Simulation summary

calcite-type gallium orthoborate by r2SCAN -> energy of formation -2.34 eV/atom